DFT results

Q: What does LAK ΔSCF on r2SCAN geometries give for an O atom (neighbours In at 2.13 Å (which has 7 O), In at 2.14 Å (5 O), In at 2.16 Å (6 O), In at 2.32 Å (6 O)) in amorphous In-Ga mixed oxide with a molar In-to-Ga ratio of 3:1 (melt-quench model no. 1, without defects) (remark: not checked against measurements; a learned potential made the glass)?
A: The O 1s core-level binding energy shift relative to the O average in the defect-free film is -0.27 eV.

Task: estimate the PBEsol ΔSCF on r2SCAN+rVV10 geometries result for an O atom (in C7H12HfNO; bonded to H and Hf; accepting an H bond from O, donating an H bond to O) of the adsorbed product of the step O-Hf(C5H5)(NMe2)2* + H2O → O-Hf(C5H5)(NMe2)(OH)* + HNMe2 (earlier: HfCp(NMe2)3 binds at O-H and loses NMe2 as HNMe2) on α-cristobalite SiO2(101) surface with 4.9 single silanol groups per nm² (surface concentration Γ = 0.61 nm⁻²) (remark: not checked against measurements; the product may have lower forms).
Answer: O 1s XPS peak shift in binding energy, referenced to O with 2 bonded H neighbours in H2O vapour -2.57 eV

Task: estimate the r2SCAN ΔSCF on HSE06 geometries result for an O atom (bonded to 2 Si at 1.63 to 1.65 Å with an angle of 122°; 5.6 Å into the amorphous SiO2 from the interface) in a stack of nitrided SiO2/Si(001) (remark: atoms' shifts narrowly missed their lab check; one small model of the interface).
Answer: O 1s BE shift (reference: mean peak position inside the amorphous SiO2 film) -0.05 eV

Q: What does r2SCAN ΔSCF give for an O atom (neighbours Ga at 1.84 Å (which has 4 O), Zn at 1.92 Å (4 O), In at 2.20 Å (6 O)) in amorphous In-Ga-Zn oxide (In:Ga:Zn = 2:2:1) (defect-free, quenched sample 7) (remark: not checked against measurements; a learned potential made the glass)?
A: The O 1s core-level binding energy shift relative to the O average in the defect-free film is -0.29 eV.

Task: estimate the LAK ΔSCF on r2SCAN geometries result for an O atom (neighbours Ga at 1.92 Å (which has 5 O), In at 2.08 Å (4 O), In at 2.10 Å (4 O); 2.61 Å from the defect) at interstitial H (charge -1; as H on metal; nearest metals Zn at 1.6 Å, In at 2.1 Å, Zn at 2.1 Å, Ga at 3.0 Å and In at 3.2 Å) in low-density amorphous InGaZnO4 (4.75 g/cm³) (remark: not checked against measurements; a learned potential made the glass; usually not the lowest form at this charge; without the cell's charged background, about 0.2 eV higher per unit of positive charge).
Answer: O 1s core-level binding energy shift relative to the O average in the defect-free film -0.33 eV

Q: What does r2SCAN ΔSCF give for an O atom (neighbours Ga at 1.83 Å (which has 5 O), In at 2.09 Å (6 O), In at 2.18 Å (5 O)) in amorphous In-Ga-Zn-O (In:Ga:Zn = 4:1:1) (melt-quench model no. 3, without defects) (remark: not checked against measurements; a learned potential made the glass)?
A: The O 1s core-level binding energy shift relative to the O average in the defect-free film is -0.28 eV.

Task: estimate the r2SCAN ΔSCF result for an O atom (bonded to 1 Al at 1.82 Å, 2 Ti at 1.99 to 2.23 Å and 1 Hf at 2.08 Å; 1.0 Å outside the electrode's outer plane) in a stack of amorphous HfO2 layer between (001)-oriented Ti3AlC electrodes (remark: atoms' shifts narrowly missed their lab check; one small model of the interface; the stack's own moments are left out; the shift's zero is unsure by a few tenths of an eV).
Answer: O 1s core-level shift with respect to the mean binding energy in a-HfO2 3–5.5 Å from the metal -0.35 eV

Q: What does LAK ΔSCF on r2SCAN geometries give for an O atom (neighbours Ga at 1.79 Å (which has 4 O), Zn at 1.94 Å (4 O), Zn at 2.05 Å (4 O)) in amorphous In-Ga-Zn-O (In:Ga:Zn = 3:1:2) (melt-quench model no. 4, without defects) (remark: not checked against measurements; a learned potential made the glass)?
A: The O 1s core-level binding energy shift relative to the O average in the defect-free film is 0.11 eV.

Task: estimate the LAK ΔSCF on r2SCAN geometries result for an O atom (neighbours Ga at 1.90 Å (which has 4 O), Zn at 1.96 Å (3 O), Zn at 2.11 Å (5 O), In at 2.14 Å (5 O); 2.59 Å from the defect) at an O vacancy holding one H (charge +1; as H on metal; the missing O was bonded to 2 In and 2 Zn; nearest metals Zn at 2.0 Å, In at 2.1 Å, In at 2.4 Å, Zn at 2.6 Å and Zn at 3.1 Å) in amorphous In-Ga-Zn-O (In:Ga:Zn = 3:1:1) (remark: not checked against measurements; a learned potential made the glass; without the cell's charged background, about 0.2 eV higher per unit of positive charge).
Answer: O 1s core-level binding energy shift relative to the O average in the defect-free film 1.08 eV

Task: estimate the HSE06 ΔSCF on r2SCAN geometries result for an O atom (neighbours Ga at 1.85 Å (which has 4 O), Zn at 1.97 Å (4 O), In at 2.11 Å (5 O), Zn at 2.46 Å (3 O); 3.19 Å from the defect) at an O vacancy (charge 0; the missing O was bonded to 2 In and 2 Zn; nearest metals Zn at 1.7 Å, Zn at 1.8 Å, In at 2.4 Å, In at 2.7 Å and Zn at 2.7 Å) in amorphous In-Ga-Zn oxide (In:Ga:Zn = 5:1:3) (remark: not checked against measurements; a learned potential made the glass).
Answer: O 1s core-level binding energy shift relative to the O average in the defect-free film 0.34 eV

Task: estimate the r2SCAN ΔSCF result for an O atom (bonded to 4 Ti at 2.00 to 2.31 Å; 0.3 Å from the defect's centre; 0.3 Å into the electrode from the electrode's outer plane) at an N vacancy (in the electrode's outer plane) in a stack of TiN(001)/monoclinic HfO2(010)/TiN(001) capacitor with excess oxygen (7.5 atoms/nm²) (remark: atoms' shifts narrowly missed their lab check; one small model of the interface; includes a wider rearrangement of the stack; atoms move off their sites).
Answer: EB(O 1s, with defect) − EB(O 1s, same atom without defect) 0.04 eV

Q: What does r2SCAN ΔSCF on r2SCAN+rVV10 geometries give for an O atom (bonded to C and Hf, and to Hf of the surface) of intact adsorbed Hf(MeCp)2Me(OMe) on surface-hydroxylated m-HfO2(-111) (2.3 OH_t and 2.3 OH_br per nm²) (surface concentration Γ = 0.76 nm⁻²) (remark: not checked against measurements)?
A: The core-level O 1s binding-energy shift (relative to O bonded to C and Hf in gaseous Hf(MeCp)2Me(OMe)) is 0.14 eV, the initial-state part of the O 1s shift (relative to O bonded to C and Hf in gaseous Hf(MeCp)2Me(OMe)) is 1.20 eV and the final-state (screening) part of the O 1s shift (relative to O bonded to C and Hf in gaseous Hf(MeCp)2Me(OMe)) is -1.06 eV.